Relaxed structures from a DFT study of C on S's site in free-standing monolayer MoS2 (2H) under 2% biaxial compression

They can include metastable forms and reference structures, such as a clean host or a free molecule. Learned potentials proposed many of the starting structures, and made any amorphous part.

A slab (CMo36S71, charge -2), relaxed in r2SCAN+rVV10:
108
Lattice="18.6531 0 0 -9.3265 16.154 0 0 0 19" pbc="T T F"
S 0 1.795 7.799
S 3.119 1.793 7.987
S 6.224 1.789 8.03
S 9.327 1.791 8.047
S 12.43 1.789 8.031
S 15.535 1.793 7.988
S -1.558 4.496 7.988
S 1.559 4.496 7.987
S 4.671 4.491 8.026
S 7.775 4.485 8.046
S 10.879 4.485 8.046
S 13.983 4.491 8.027
S -3.107 7.187 8.031
S 0 7.187 8.022
S 3.108 7.187 8.03
S 6.218 7.182 8.046
S 12.436 7.182 8.046
S -4.66 9.873 8.047
S -1.553 9.877 8.044
S 1.553 9.877 8.044
S 4.661 9.874 8.047
S 7.77 9.87 8.046
S 10.884 9.87 8.046
S -6.21 12.562 8.031
S -3.103 12.563 8.044
S 0 12.564 8.049
S 3.104 12.563 8.045
S 6.211 12.562 8.031
S 9.327 12.555 8.026
S -7.766 15.248 7.988
S 7.767 15.248 7.988
S -4.656 15.252 8.022
S -1.55 15.252 8.044
S 1.552 15.252 8.045
S 4.657 15.252 8.023
S 9.327 7.179 8.053
Mo 0 0.094 9.523
Mo -1.473 2.646 9.523
Mo 1.474 2.646 9.522
Mo 3.102 0.004 9.574
Mo 15.552 0.004 9.575
Mo 4.663 2.694 9.591
Mo 7.768 2.687 9.619
Mo 10.886 2.687 9.62
Mo 13.992 2.694 9.592
Mo 0 5.376 9.574
Mo 3.111 5.382 9.592
Mo 6.216 5.383 9.615
Mo 9.327 5.381 9.626
Mo 12.438 5.383 9.616
Mo 15.543 5.382 9.592
Mo -4.656 8.075 9.62
Mo -1.55 8.074 9.611
Mo 1.551 8.074 9.611
Mo 4.657 8.075 9.619
Mo 7.77 8.078 9.625
Mo 10.884 8.078 9.626
Mo -6.215 10.775 9.62
Mo -3.106 10.77 9.623
Mo 0 10.769 9.624
Mo 3.107 10.77 9.623
Mo 6.216 10.775 9.62
Mo 9.327 10.771 9.616
Mo -4.663 13.466 9.611
Mo -1.554 13.461 9.624
Mo 1.555 13.461 9.624
Mo 4.664 13.466 9.612
Mo 7.775 13.461 9.592
Mo 10.879 13.461 9.592
Mo -3.113 16.152 9.611
Mo 0 16.151 9.623
Mo 3.113 16.152 9.612
C 0.001 1.796 10.588
S 3.047 1.806 11.142
S 15.607 1.806 11.142
S -1.532 4.427 11.142
S 1.533 4.427 11.142
S -7.813 15.305 11.142
S 7.814 15.305 11.142
S 6.195 1.793 11.187
S 9.327 1.794 11.197
S 12.459 1.793 11.188
S 4.646 4.476 11.174
S 7.765 4.483 11.197
S 10.888 4.483 11.197
S 14.008 4.477 11.174
S 0 7.148 11.176
S -3.096 7.16 11.188
S 3.097 7.16 11.187
S 6.211 7.175 11.197
S 9.327 7.179 11.2
S 12.443 7.175 11.197
S -4.662 9.872 11.197
S -1.553 9.863 11.197
S 1.553 9.863 11.197
S 4.663 9.872 11.197
S 7.773 9.879 11.197
S 10.881 9.879 11.197
S -6.228 12.584 11.188
S -3.115 12.569 11.197
S 0 12.564 11.201
S 3.116 12.569 11.197
S 6.229 12.584 11.188
S 9.327 12.584 11.174
S -4.69 15.272 11.176
S -1.562 15.259 11.197
S 1.563 15.259 11.197
S 4.691 15.272 11.176

A slab (CMo36S71, charge -2, net moment 2 μB), relaxed in r2SCAN+rVV10:
108
Lattice="18.6531 0 0 -9.3265 16.154 0 0 0 19" pbc="T T F"
S 0 1.794 7.812
S -7.757 15.236 7.947
S 7.758 15.236 7.947
S 3.136 1.786 7.953
S 6.227 1.791 8.009
S 9.327 1.804 8.013
S 12.425 1.791 8.009
S 15.518 1.786 7.953
S -1.559 4.513 7.953
S 1.56 4.513 7.953
S 4.671 4.493 8.002
S 7.783 4.482 8.017
S 10.871 4.482 8.018
S 13.983 4.494 8.001
S -3.113 7.188 8.009
S 0.001 7.205 7.988
S 3.112 7.188 8.01
S 6.217 7.181 8.026
S 9.327 7.178 8.034
S 12.437 7.18 8.025
S -4.663 9.874 8.024
S -1.546 9.873 8.011
S 1.547 9.873 8.012
S 4.664 9.875 8.023
S 7.772 9.869 8.026
S 10.881 9.869 8.027
S -6.212 12.555 8.01
S -3.105 12.558 8.02
S 0 12.562 8.026
S 3.106 12.557 8.019
S 6.211 12.555 8.009
S 9.327 12.564 7.992
S -4.644 15.248 7.991
S 4.645 15.247 7.992
S -1.546 15.253 8.02
S 1.546 15.252 8.02
Mo 0 0.046 9.479
Mo -1.513 2.667 9.481
Mo 1.514 2.667 9.48
Mo 0 5.391 9.542
Mo -6.221 16.15 9.541
Mo 6.222 16.149 9.541
Mo 9.326 0.014 9.6
Mo 4.657 2.692 9.565
Mo 7.774 2.689 9.599
Mo 10.88 2.689 9.599
Mo 13.995 2.692 9.565
Mo -3.099 5.379 9.565
Mo 3.1 5.379 9.566
Mo 6.222 5.376 9.596
Mo 9.327 5.379 9.606
Mo 12.433 5.377 9.595
Mo -4.657 8.079 9.599
Mo -1.549 8.076 9.586
Mo 1.55 8.076 9.586
Mo 4.657 8.081 9.599
Mo 7.77 8.074 9.607
Mo 10.885 8.073 9.607
Mo -6.219 10.773 9.599
Mo -3.1 10.762 9.601
Mo 0 10.766 9.6
Mo 3.103 10.763 9.6
Mo 6.22 10.773 9.599
Mo 9.326 10.788 9.596
Mo -7.776 13.472 9.565
Mo -4.665 13.468 9.586
Mo -1.554 13.457 9.6
Mo 1.557 13.456 9.6
Mo 4.665 13.467 9.585
Mo 7.777 13.471 9.565
Mo -3.108 16.152 9.586
Mo 3.108 16.152 9.585
C -0.001 1.794 10.515
S 3.047 1.795 11.108
S 15.606 1.795 11.108
S -1.523 4.43 11.11
S 1.523 4.431 11.109
S -7.81 15.31 11.113
S 4.685 15.27 11.149
S 7.811 15.309 11.113
S 6.194 1.792 11.162
S 9.327 1.803 11.188
S 12.459 1.792 11.161
S 4.642 4.476 11.152
S 7.773 4.478 11.186
S 10.881 4.478 11.185
S 14.013 4.476 11.153
S -3.097 7.158 11.162
S 0.001 7.16 11.156
S 3.097 7.158 11.162
S 6.208 7.173 11.178
S 9.327 7.178 11.181
S 12.446 7.172 11.179
S -4.663 9.874 11.178
S -1.545 9.858 11.182
S 1.546 9.859 11.182
S 4.664 9.875 11.18
S 7.774 9.88 11.178
S 10.879 9.88 11.177
S -6.229 12.584 11.161
S -3.117 12.567 11.173
S 0 12.562 11.175
S 3.118 12.566 11.174
S 6.229 12.584 11.161
S 9.327 12.6 11.161
S -4.683 15.271 11.15
S -1.56 15.259 11.173
S 1.56 15.259 11.173

A slab (CMo36S71, charge -2), relaxed in HSE06:
108
Lattice="18.5239 0 0 -9.262 16.0422 0 0 0 19" pbc="T T F"
S 0 1.782 7.811
S 3.096 1.781 7.994
S 6.179 1.778 8.036
S 12.344 1.778 8.036
S 15.427 1.78 7.993
S -1.547 4.465 7.994
S 1.547 4.465 7.994
S 4.639 4.461 8.032
S 13.885 4.46 8.031
S -3.086 7.136 8.036
S 0 7.137 8.029
S 3.086 7.136 8.036
S -1.542 9.808 8.05
S 1.542 9.808 8.05
S -6.168 12.475 8.036
S -3.083 12.476 8.05
S 3.083 12.476 8.05
S 6.168 12.475 8.036
S 9.262 12.468 8.031
S -7.712 15.144 7.994
S -4.625 15.147 8.029
S -1.541 15.147 8.05
S 1.541 15.147 8.049
S 4.625 15.147 8.029
S 7.712 15.143 7.994
S 9.262 1.779 8.052
S 7.721 4.454 8.051
S 10.803 4.454 8.05
S 6.174 7.133 8.051
S 9.262 7.13 8.057
S 12.35 7.133 8.051
S -4.628 9.805 8.052
S 4.628 9.805 8.052
S 7.715 9.802 8.05
S 10.809 9.802 8.051
S 0 12.477 8.054
Mo 0 0.092 9.521
Mo -1.464 2.628 9.52
Mo 1.464 2.627 9.521
Mo 3.08 0.004 9.573
Mo 15.444 0.004 9.572
Mo 4.63 2.678 9.589
Mo 7.714 2.669 9.616
Mo 10.81 2.669 9.616
Mo 13.894 2.677 9.589
Mo 0 5.339 9.573
Mo 3.09 5.344 9.589
Mo 6.174 5.347 9.612
Mo 9.262 5.344 9.621
Mo 12.351 5.346 9.612
Mo 15.434 5.344 9.589
Mo -4.625 8.02 9.616
Mo -1.54 8.018 9.608
Mo 1.541 8.018 9.608
Mo 4.625 8.02 9.616
Mo 7.716 8.022 9.621
Mo 10.808 8.022 9.621
Mo -6.173 10.7 9.616
Mo -3.085 10.696 9.62
Mo 0 10.695 9.621
Mo 3.086 10.696 9.62
Mo 6.173 10.7 9.616
Mo 9.262 10.696 9.612
Mo -4.632 13.373 9.608
Mo -1.544 13.368 9.621
Mo 1.544 13.368 9.621
Mo 4.632 13.373 9.608
Mo 7.722 13.367 9.589
Mo 10.802 13.367 9.589
Mo -3.091 16.041 9.608
Mo 0 16.04 9.62
Mo 3.091 16.04 9.608
C -0.001 1.782 10.585
S 3.025 1.794 11.132
S 15.499 1.794 11.132
S -1.522 4.397 11.132
S 1.523 4.397 11.132
S -7.759 15.199 11.132
S 7.759 15.199 11.132
S 6.152 1.782 11.176
S 9.262 1.782 11.185
S 12.372 1.782 11.175
S 4.615 4.446 11.162
S 13.91 4.446 11.162
S 7.712 4.452 11.185
S 10.812 4.452 11.185
S -3.075 7.11 11.176
S 0 7.099 11.165
S 3.076 7.11 11.176
S 6.168 7.126 11.185
S 9.262 7.13 11.188
S 12.356 7.126 11.185
S -4.63 9.804 11.185
S -1.542 9.795 11.185
S 1.543 9.795 11.185
S 4.631 9.804 11.185
S 7.718 9.811 11.185
S 10.806 9.811 11.185
S -6.186 12.497 11.176
S -3.094 12.482 11.185
S 0 12.477 11.189
S 3.094 12.482 11.185
S 6.186 12.497 11.175
S 9.262 12.496 11.162
S -4.658 15.166 11.165
S -1.551 15.154 11.185
S 1.552 15.154 11.185
S 4.658 15.166 11.164

A slab (CMo36S71, charge +1, net moment 1 μB), relaxed in HSE06:
108
Lattice="18.5239 0 0 -9.262 16.0422 0 0 0 19" pbc="T T F"
S -0.001 1.782 7.84
S 3.132 1.776 7.93
S 15.396 1.77 7.941
S -1.556 4.507 7.929
S 1.56 4.497 7.932
S -7.681 15.113 7.927
S 7.689 15.122 7.942
S 6.195 1.782 7.996
S 9.261 1.783 8.012
S 12.332 1.784 8
S 4.642 4.463 7.992
S 7.723 4.46 8.014
S 10.8 4.457 8.015
S 13.878 4.462 7.99
S -3.096 7.146 7.996
S 3.097 7.147 7.997
S 6.18 7.132 8.014
S 9.259 7.128 8.02
S 12.343 7.134 8.012
S 0.001 7.158 7.979
S -4.633 9.802 8.009
S -1.544 9.814 8.003
S 1.548 9.812 8.006
S 4.631 9.802 8.013
S 7.717 9.798 8.015
S 10.806 9.796 8.012
S -6.164 12.461 7.995
S -3.078 12.471 8.003
S 0.001 12.477 8.009
S 3.083 12.474 8.008
S 6.167 12.461 8
S 9.259 12.462 7.99
S -4.606 15.137 7.979
S -1.534 15.15 8.005
S 1.538 15.148 8.008
S 4.604 15.135 7.982
Mo -1.548 2.691 9.457
Mo 1.553 2.677 9.451
Mo 4.629 2.664 9.544
Mo 13.897 2.668 9.548
Mo -3.084 5.347 9.543
Mo 3.078 5.35 9.545
Mo -0.001 5.35 9.518
Mo -7.716 13.372 9.542
Mo 7.715 13.375 9.548
Mo -9.247 16.03 9.456
Mo -6.174 16.041 9.517
Mo 6.161 16.035 9.527
Mo 6.177 0 9.564
Mo 9.264 0 9.581
Mo 12.349 0.001 9.569
Mo 7.719 2.675 9.581
Mo 10.803 2.672 9.582
Mo 6.173 5.346 9.578
Mo 9.262 5.347 9.589
Mo 12.351 5.349 9.577
Mo -4.631 8.021 9.578
Mo -1.543 8.026 9.563
Mo 1.545 8.022 9.565
Mo 4.632 8.021 9.581
Mo 7.718 8.021 9.589
Mo 10.803 8.019 9.587
Mo -6.175 10.694 9.578
Mo -3.088 10.694 9.578
Mo 0.002 10.695 9.578
Mo 3.089 10.696 9.581
Mo 6.172 10.693 9.582
Mo 9.264 10.695 9.577
Mo -4.626 13.366 9.563
Mo -1.542 13.369 9.577
Mo 1.542 13.367 9.58
Mo 4.633 13.368 9.569
C -0.018 1.775 10.315
S 3.039 1.779 11.077
S 6.159 1.78 11.134
S 12.365 1.785 11.137
S 15.485 1.778 11.081
S -1.517 4.427 11.083
S 1.516 4.414 11.077
S 4.61 4.444 11.123
S 13.91 4.448 11.126
S -3.078 7.117 11.131
S -0.001 7.111 11.118
S 3.078 7.117 11.135
S -4.632 9.803 11.149
S -1.543 9.799 11.144
S 1.543 9.797 11.145
S -6.18 12.492 11.131
S -3.09 12.48 11.144
S -0.002 12.476 11.15
S 3.092 12.481 11.147
S 6.185 12.489 11.138
S 9.263 12.496 11.126
S -7.73 15.188 11.082
S -4.649 15.16 11.117
S -1.549 15.154 11.145
S 1.549 15.152 11.147
S 4.641 15.157 11.128
S 7.74 15.196 11.081
S 9.26 1.781 11.153
S 7.712 4.455 11.153
S 10.812 4.454 11.153
S 6.17 7.124 11.154
S 9.26 7.129 11.16
S 12.354 7.128 11.152
S 4.629 9.802 11.153
S 7.72 9.81 11.153
S 10.806 9.808 11.152

A slab (CMo36S71), relaxed in HSE06:
108
Lattice="18.5239 0 0 -9.262 16.0422 0 0 0 19" pbc="T T F"
S 0 1.782 7.832
S 3.132 1.77 7.941
S 15.392 1.77 7.941
S -1.555 4.501 7.941
S 1.555 4.501 7.941
S -7.685 15.118 7.941
S 7.686 15.118 7.941
S 6.194 1.781 8.006
S 9.262 1.783 8.023
S 12.33 1.781 8.006
S 4.641 4.462 8
S 7.723 4.458 8.025
S 10.801 4.458 8.025
S 13.883 4.462 7.999
S -3.095 7.147 8.006
S 3.096 7.147 8.006
S 6.179 7.132 8.025
S 9.262 7.13 8.032
S 12.345 7.132 8.025
S 0 7.161 7.988
S -4.631 9.803 8.023
S -1.545 9.813 8.017
S 1.545 9.813 8.017
S 4.632 9.803 8.023
S 7.718 9.798 8.025
S 10.806 9.798 8.025
S -6.163 12.461 8.006
S -3.079 12.471 8.017
S 0 12.477 8.022
S 3.079 12.471 8.017
S 6.164 12.461 8.006
S 9.262 12.465 8
S -4.604 15.135 7.988
S -1.534 15.147 8.017
S 1.535 15.147 8.017
S 4.604 15.135 7.988
Mo 0 0.002 9.458
Mo -1.542 2.672 9.458
Mo 1.542 2.672 9.458
Mo 0 5.354 9.525
Mo -6.168 16.039 9.525
Mo 6.169 16.039 9.525
Mo 6.178 -0.002 9.574
Mo 9.262 -0.001 9.591
Mo 12.347 -0.002 9.574
Mo 4.629 2.665 9.552
Mo 7.718 2.673 9.59
Mo 10.806 2.673 9.59
Mo 13.896 2.665 9.551
Mo -3.079 5.349 9.551
Mo 3.079 5.349 9.551
Mo 6.172 5.346 9.586
Mo 9.262 5.347 9.598
Mo 12.352 5.346 9.586
Mo -4.63 8.02 9.59
Mo -1.544 8.024 9.574
Mo 1.544 8.024 9.574
Mo 4.631 8.02 9.59
Mo 7.718 8.021 9.598
Mo 10.806 8.021 9.598
Mo -6.175 10.695 9.59
Mo -3.087 10.695 9.591
Mo 0 10.695 9.59
Mo 3.087 10.695 9.591
Mo 6.175 10.695 9.59
Mo 9.262 10.698 9.586
Mo -7.712 13.375 9.552
Mo -4.628 13.367 9.574
Mo -1.543 13.368 9.59
Mo 1.543 13.368 9.59
Mo 4.628 13.367 9.574
Mo 7.712 13.375 9.551
C 0 1.782 10.338
S 3.038 1.777 11.082
S 6.157 1.781 11.143
S 12.367 1.781 11.142
S 15.486 1.777 11.082
S -1.514 4.416 11.082
S 1.514 4.416 11.082
S 4.608 4.443 11.131
S 13.916 4.443 11.131
S -3.077 7.115 11.142
S 0 7.111 11.127
S 3.077 7.115 11.142
S -6.182 12.493 11.143
S 6.182 12.493 11.142
S 9.262 12.503 11.131
S -7.738 15.196 11.082
S -4.647 15.16 11.127
S 4.648 15.16 11.127
S 7.738 15.196 11.082
S 9.262 1.782 11.16
S 7.711 4.454 11.161
S 10.813 4.453 11.161
S 6.169 7.124 11.161
S 9.262 7.13 11.168
S 12.355 7.124 11.161
S -4.631 9.803 11.16
S -1.543 9.797 11.155
S 1.543 9.797 11.155
S 4.631 9.803 11.16
S 7.72 9.811 11.161
S 10.804 9.811 11.161
S -3.092 12.481 11.155
S 0 12.477 11.16
S 3.093 12.481 11.155
S -1.549 15.153 11.155
S 1.55 15.153 11.155

A slab (CMo36S71, charge -1, net moment 1 μB), relaxed in HSE06:
108
Lattice="18.5239 0 0 -9.262 16.0422 0 0 0 19" pbc="T T F"
S 0 1.782 7.828
S 3.113 1.774 7.96
S 6.184 1.78 8.017
S 9.262 1.782 8.032
S 12.34 1.78 8.016
S 15.412 1.774 7.96
S -1.549 4.482 7.96
S 1.549 4.482 7.96
S 4.638 4.46 8.01
S 7.721 4.456 8.033
S 10.803 4.456 8.032
S 13.887 4.46 8.01
S -3.09 7.139 8.016
S 0 7.15 8.002
S 3.091 7.139 8.017
S 6.176 7.132 8.033
S 9.262 7.13 8.039
S 12.348 7.132 8.032
S -4.63 9.804 8.032
S -1.544 9.81 8.027
S 1.544 9.81 8.027
S 4.631 9.804 8.032
S 7.717 9.801 8.033
S 10.807 9.801 8.033
S -6.168 12.47 8.017
S -3.082 12.474 8.027
S 0 12.477 8.031
S 3.082 12.474 8.027
S 6.169 12.47 8.016
S 9.262 12.47 8.01
S -7.698 15.133 7.96
S -4.614 15.141 8.002
S -1.538 15.148 8.027
S 1.538 15.148 8.027
S 4.614 15.141 8.002
S 7.698 15.133 7.96
Mo 0 0.044 9.48
Mo 3.087 0 9.542
Mo 15.437 0 9.542
Mo -1.505 2.651 9.48
Mo 1.505 2.651 9.48
Mo 0 5.347 9.542
Mo 6.174 -0.001 9.585
Mo 9.262 -0.001 9.599
Mo 12.351 -0.001 9.585
Mo 4.623 2.67 9.565
Mo 7.715 2.672 9.597
Mo 10.809 2.672 9.597
Mo 13.902 2.67 9.564
Mo -3.08 5.342 9.565
Mo 3.08 5.342 9.565
Mo 6.171 5.345 9.594
Mo 9.262 5.346 9.604
Mo 12.353 5.345 9.594
Mo -4.627 8.019 9.597
Mo -1.542 8.02 9.585
Mo 1.542 8.021 9.585
Mo 4.628 8.019 9.597
Mo 7.717 8.022 9.604
Mo 10.807 8.022 9.604
Mo -6.174 10.699 9.597
Mo -3.086 10.695 9.599
Mo 0 10.695 9.598
Mo 3.087 10.695 9.599
Mo 6.175 10.699 9.597
Mo 9.262 10.699 9.594
Mo -7.719 13.378 9.565
Mo -4.63 13.37 9.585
Mo -1.543 13.368 9.598
Mo 1.544 13.368 9.598
Mo 4.631 13.37 9.585
Mo 7.719 13.378 9.565
C 0 1.782 10.514
S 3.024 1.784 11.101
S 15.5 1.784 11.101
S -1.513 4.4 11.101
S 1.513 4.4 11.101
S 4.608 4.443 11.142
S 13.916 4.443 11.142
S 0 7.105 11.139
S 9.262 12.503 11.142
S -7.751 15.205 11.101
S -4.653 15.163 11.139
S 4.653 15.163 11.139
S 7.752 15.205 11.101
S 6.151 1.782 11.152
S 9.262 1.782 11.166
S 12.373 1.782 11.152
S 7.711 4.453 11.167
S 10.814 4.453 11.167
S -3.075 7.11 11.152
S 3.075 7.11 11.152
S 6.168 7.125 11.167
S 9.262 7.13 11.172
S 12.356 7.125 11.167
S -4.631 9.803 11.166
S -1.543 9.796 11.163
S 1.543 9.796 11.163
S 4.631 9.804 11.166
S 7.719 9.812 11.167
S 10.805 9.812 11.167
S -6.186 12.498 11.152
S -3.093 12.482 11.163
S 0 12.477 11.168
S 3.094 12.482 11.163
S 6.186 12.498 11.152
S -1.551 15.154 11.163
S 1.551 15.154 11.163

A slab (CMo36S71), relaxed in rev-vdW-DF2:
108
Lattice="18.6397 0 0 -9.3199 16.1425 0 0 0 19" pbc="T T F"
S 0 1.794 7.81
S 3.145 1.781 7.934
S 15.495 1.781 7.934
S -1.562 4.523 7.934
S 1.562 4.523 7.934
S -7.737 15.219 7.935
S 7.737 15.219 7.934
S 6.23 1.792 7.991
S 9.32 1.794 8.005
S 12.41 1.792 7.99
S 4.667 4.488 7.985
S 7.77 4.486 8.006
S 10.87 4.486 8.006
S 13.973 4.488 7.985
S -3.113 7.189 7.991
S 0 7.203 7.974
S 3.113 7.189 7.99
S 6.216 7.176 8.006
S 9.32 7.174 8.012
S 12.423 7.176 8.006
S -4.661 9.864 8.005
S -1.555 9.874 7.999
S 1.554 9.873 7.999
S 4.661 9.864 8.005
S 7.767 9.861 8.006
S 10.873 9.861 8.006
S -6.203 12.542 7.991
S -3.1 12.55 7.999
S 3.1 12.55 7.998
S 6.203 12.542 7.991
S 9.32 12.547 7.985
S 0 12.555 8.002
S -4.636 15.232 7.974
S -1.545 15.242 7.999
S 1.545 15.242 7.998
S 4.636 15.232 7.974
Mo 0 0.011 9.475
Mo -1.543 2.685 9.475
Mo 1.543 2.685 9.475
Mo 0 5.389 9.537
Mo -6.206 16.138 9.537
Mo 6.206 16.138 9.537
Mo 9.32 0 9.593
Mo 4.656 2.682 9.56
Mo 7.766 2.69 9.593
Mo 10.874 2.69 9.593
Mo 13.983 2.682 9.559
Mo -3.098 5.382 9.559
Mo 3.098 5.382 9.559
Mo 6.21 5.379 9.59
Mo 9.32 5.38 9.599
Mo 12.43 5.379 9.589
Mo -4.659 8.071 9.593
Mo -1.553 8.075 9.579
Mo 1.553 8.075 9.579
Mo 4.659 8.071 9.593
Mo 7.766 8.071 9.599
Mo 10.874 8.071 9.599
Mo -6.213 10.762 9.593
Mo -3.106 10.762 9.593
Mo 0 10.763 9.591
Mo 3.106 10.762 9.593
Mo 6.213 10.762 9.593
Mo 9.32 10.765 9.59
Mo -7.761 13.459 9.56
Mo -4.657 13.451 9.579
Mo -1.553 13.452 9.592
Mo 1.553 13.452 9.591
Mo 4.657 13.451 9.579
Mo 7.761 13.459 9.559
Mo -3.104 16.141 9.579
Mo 3.104 16.141 9.579
C 0 1.794 10.386
S 3.059 1.787 11.114
S 15.581 1.787 11.114
S -1.524 4.446 11.114
S 1.524 4.446 11.114
S -7.785 15.29 11.114
S 7.785 15.29 11.114
S 6.197 1.792 11.168
S 9.32 1.793 11.183
S 12.442 1.792 11.168
S 4.639 4.472 11.159
S 7.76 4.482 11.184
S 10.88 4.482 11.184
S 14.001 4.472 11.158
S -3.097 7.162 11.168
S 0 7.16 11.156
S 3.097 7.162 11.168
S 6.208 7.17 11.184
S 9.32 7.174 11.19
S 12.432 7.17 11.184
S -4.66 9.865 11.183
S -1.552 9.86 11.179
S 1.552 9.86 11.179
S 4.66 9.865 11.183
S 7.768 9.872 11.184
S 10.872 9.872 11.184
S -6.22 12.57 11.168
S -3.11 12.558 11.179
S 0 12.555 11.182
S 3.11 12.558 11.179
S 6.219 12.57 11.168
S 9.32 12.58 11.159
S -1.558 15.247 11.179
S 1.558 15.247 11.179
S -4.673 15.253 11.156
S 4.673 15.253 11.156

A slab (CMo36S71, charge -1, net moment 1 μB), relaxed in rev-vdW-DF2:
108
Lattice="18.6397 0 0 -9.3199 16.1425 0 0 0 19" pbc="T T F"
S 0.001 1.793 7.802
S 3.131 1.786 7.945
S 15.51 1.785 7.945
S -1.558 4.509 7.945
S 1.558 4.509 7.946
S -7.747 15.229 7.946
S 7.748 15.228 7.945
S 6.223 1.791 8
S 9.32 1.793 8.015
S 12.417 1.791 7.999
S 4.666 4.487 7.994
S 7.769 4.484 8.016
S 10.871 4.484 8.016
S 13.974 4.488 7.993
S -3.109 7.184 7.999
S 0 7.194 7.985
S 3.109 7.184 8
S 6.214 7.176 8.017
S 9.32 7.174 8.023
S 12.425 7.177 8.016
S -4.659 9.865 8.015
S -1.553 9.872 8.01
S 1.554 9.872 8.01
S 4.659 9.865 8.015
S 7.765 9.862 8.016
S 10.874 9.863 8.016
S -6.206 12.548 8
S 6.206 12.548 7.999
S 9.32 12.548 7.994
S -3.101 12.551 8.01
S 0 12.555 8.014
S 3.101 12.552 8.01
S -4.643 15.236 7.985
S -1.548 15.242 8.01
S 1.547 15.243 8.01
S 4.643 15.236 7.984
Mo 0 0.048 9.488
Mo 3.107 0 9.547
Mo 15.533 0 9.546
Mo -1.511 2.666 9.487
Mo 1.512 2.666 9.488
Mo -0.001 5.381 9.547
Mo 9.32 -0.002 9.603
Mo 4.653 2.686 9.57
Mo 7.763 2.687 9.602
Mo 10.877 2.688 9.601
Mo 13.988 2.686 9.569
Mo -3.099 5.376 9.569
Mo 3.099 5.377 9.57
Mo 6.209 5.378 9.599
Mo 9.32 5.379 9.609
Mo 12.431 5.379 9.598
Mo -4.656 8.07 9.602
Mo -1.551 8.071 9.589
Mo 1.551 8.072 9.589
Mo 4.656 8.07 9.602
Mo 7.765 8.072 9.609
Mo 10.875 8.072 9.609
Mo -6.213 10.766 9.602
Mo -3.105 10.762 9.603
Mo 0 10.762 9.602
Mo 3.105 10.763 9.603
Mo 6.212 10.766 9.602
Mo 9.32 10.766 9.599
Mo -7.766 13.461 9.57
Mo -4.659 13.454 9.59
Mo -1.553 13.452 9.603
Mo 1.553 13.452 9.602
Mo 4.659 13.454 9.589
Mo 7.766 13.461 9.569
Mo -3.108 16.141 9.589
Mo 3.108 16.141 9.589
C 0.001 1.794 10.52
S 3.045 1.795 11.127
S 15.596 1.794 11.126
S -1.523 4.43 11.126
S 1.523 4.43 11.126
S -7.798 15.299 11.126
S 7.798 15.299 11.126
S 6.19 1.792 11.178
S 9.32 1.793 11.191
S 12.45 1.792 11.177
S 4.637 4.471 11.167
S 7.759 4.48 11.193
S 10.881 4.48 11.192
S 14.003 4.471 11.167
S -3.094 7.155 11.178
S 0 7.151 11.165
S 3.094 7.156 11.178
S 6.206 7.169 11.193
S 9.32 7.174 11.198
S 12.434 7.169 11.193
S -4.659 9.865 11.192
S -1.552 9.858 11.189
S 1.552 9.858 11.189
S 4.659 9.865 11.192
S 7.767 9.874 11.193
S 10.872 9.873 11.193
S -6.224 12.576 11.178
S -3.112 12.56 11.189
S 0 12.555 11.192
S 3.112 12.56 11.188
S 6.224 12.576 11.178
S 9.32 12.582 11.167
S -1.56 15.248 11.189
S 1.56 15.248 11.188
S -4.681 15.258 11.166
S 4.681 15.258 11.164

A slab (CMo36S71, charge -2), relaxed in rev-vdW-DF2:
108
Lattice="18.6397 0 0 -9.3199 16.1425 0 0 0 19" pbc="T T F"
S 0 1.794 7.791
S 3.117 1.792 7.972
S 6.219 1.788 8.014
S 9.32 1.79 8.03
S 12.421 1.788 8.014
S 15.523 1.792 7.972
S -1.557 4.494 7.972
S 1.557 4.494 7.972
S 4.666 4.487 8.01
S 7.769 4.482 8.029
S 10.871 4.482 8.03
S 13.973 4.487 8.011
S -3.105 7.182 8.014
S 0 7.183 8.006
S 3.104 7.182 8.014
S 6.213 7.177 8.029
S 9.32 7.174 8.036
S 12.427 7.177 8.03
S -4.657 9.866 8.03
S -1.552 9.87 8.027
S 1.552 9.87 8.027
S 4.657 9.867 8.03
S 7.764 9.864 8.029
S 10.876 9.864 8.029
S 9.32 12.548 8.011
S -6.206 12.553 8.014
S -3.102 12.554 8.027
S 0 12.555 8.031
S 3.101 12.554 8.027
S 6.206 12.553 8.014
S -7.761 15.237 7.972
S -4.653 15.241 8.005
S -1.549 15.242 8.027
S 1.55 15.242 8.027
S 4.653 15.242 8.006
S 7.76 15.237 7.973
Mo 0 0.089 9.523
Mo -1.477 2.647 9.522
Mo 1.477 2.647 9.522
Mo 3.1 0.003 9.57
Mo 15.539 0.003 9.571
Mo 4.659 2.691 9.589
Mo 7.762 2.685 9.615
Mo 10.878 2.685 9.616
Mo 13.981 2.691 9.59
Mo -3.107 5.38 9.589
Mo 0 5.374 9.571
Mo 3.107 5.38 9.589
Mo 6.211 5.379 9.612
Mo 9.32 5.377 9.622
Mo 12.429 5.379 9.612
Mo -4.653 8.07 9.616
Mo -1.55 8.07 9.607
Mo 1.549 8.07 9.607
Mo 4.653 8.07 9.615
Mo 7.764 8.073 9.622
Mo 10.876 8.073 9.622
Mo -6.211 10.768 9.616
Mo -3.104 10.763 9.619
Mo 0 10.762 9.619
Mo 3.104 10.763 9.619
Mo 6.211 10.768 9.616
Mo 9.32 10.764 9.612
Mo -7.768 13.452 9.589
Mo -4.66 13.456 9.607
Mo -1.553 13.452 9.619
Mo 1.553 13.452 9.619
Mo 4.659 13.456 9.607
Mo 7.768 13.452 9.59
Mo -3.11 16.14 9.607
Mo 0 16.139 9.619
Mo 3.11 16.14 9.607
C 0 1.795 10.595
S 3.046 1.804 11.151
S 6.19 1.791 11.196
S 9.32 1.792 11.205
S 12.449 1.792 11.197
S 15.594 1.804 11.152
S -1.531 4.426 11.152
S 1.531 4.426 11.151
S 4.642 4.473 11.183
S 7.759 4.48 11.206
S 10.88 4.48 11.206
S 13.998 4.473 11.183
S 0 7.144 11.185
S -3.094 7.156 11.197
S 3.094 7.156 11.196
S 6.206 7.17 11.206
S 9.32 7.174 11.209
S 12.433 7.17 11.206
S -4.659 9.865 11.205
S -1.552 9.857 11.205
S 1.552 9.857 11.205
S 4.659 9.865 11.205
S 7.767 9.873 11.206
S 10.873 9.873 11.206
S -6.223 12.576 11.197
S -3.113 12.56 11.205
S 0 12.555 11.209
S 3.112 12.56 11.205
S 6.223 12.576 11.197
S 9.32 12.576 11.183
S -1.561 15.248 11.205
S 1.561 15.248 11.206
S -7.806 15.293 11.152
S -4.686 15.261 11.185
S 4.686 15.261 11.185
S 7.806 15.293 11.152
